Simulation summary

When a C atom (bonded to H and 2 C, and to Ga of the surface) of intact adsorbed Pt(MeCp)Me3 on clean (110)-oriented GaAs surface (0.74 nm⁻² coverage) is calculated with r²SCAN ΔSCF on r²SCAN+rVV10 geometries (remark: its lab check passed, but had no case like this; partly dissociated, with a bond stretched by over 18%), the C 1s BE (vs. E_vac of the adsorbate-free surface, one-point calibration to experiment) is 288.94 eV.